Calculated properties

Compound  Symmetry  System  expt.  Functional  Heat of formation [eV atom⁻¹]
CdP2H6I2  C2/m  -  -  r2SCAN+rVV10  -0.24
Rh3AsTe3  Cm  no spin  -  r²SCAN  -0.40
α-PbO2-type tin dioxide  Pbcn  -  SnO2 (tetragonal, P42/mnm): formation enthalpy -2.006 eV/atom (298 K)  r2SCAN+rVV10  -1.94
BaZnBr4  Pnna  -  -  r2SCAN+rVV10  -1.78
Y3ThP4  Cmmm  -  -  r²SCAN  -1.85
ThRuGa2  Cmcm  -  -  r²SCAN  -0.60
SrRhGe  Pnma  -  -  r²SCAN  -0.65
Zr2MoTc  Fm-3m  -  -  r2SCAN+rVV10  -0.12
MnICl  Pmmn  -  -  r2SCAN+rVV10  -0.97
Th4Rh4PbSn  Pmmm  -  -  r²SCAN  -0.91
Pb5Bi3Te10  P-3m1  -  -  r²SCAN  -0.36
K2Cd2O3  P21/c  -  -  r2SCAN+rVV10  -1.32